Task: estimate the r2SCAN molecular dynamics result for one impact of a neutral 15 eV Ar atom on clean W(110) dosed with 14.2 F atoms per nm² (incident along the normal, aimed at a point 0.1 Å from the middle of the widest gap between the top atoms, on a line that passes 1.92 Å from F 1.6 Å above the top and 1.74 Å from F 1.2 Å above the top, slab at 0 K) (remark: one trajectory, not a mean).
Answer: max. Ar depth relative to the highest host atom (positive below, negative above) -1.40 Å, minimum over time of the distance from the projectile to the nearest F atom 2.03 Å, minimum over time of the distance from the projectile to the nearest W atom 1.84 Å, highest recoil energy among the slab's tungsten atoms 2.60 eV and highest recoil energy among the slab's fluorine atoms 1.63 eV

Task: estimate the r2SCAN molecular dynamics result for one impact of a neutral 50 eV Ar atom on fluorinated monoclinic HfO2(-111) surface with 18.3 F atoms per nm² (incident at 75° from the normal, on a line that passes 1.62 Å from F 0.6 Å above the top and 1.93 Å from F 1.8 Å above the top, slab at 0 K) (remark: one trajectory, not a mean).
Answer: max. Ar depth relative to the highest host atom (positive below, negative above) -2.30 Å, minimum over time of the distance from the projectile to the nearest F atom 1.64 Å, minimum over time of the distance from the projectile to the nearest Hf atom 2.84 Å, minimum over time of the distance from the projectile to the nearest O atom 2.44 Å, highest recoil energy among the slab's oxygen atoms 1.47 eV and highest recoil energy among the slab's hafnium atoms 0.41 eV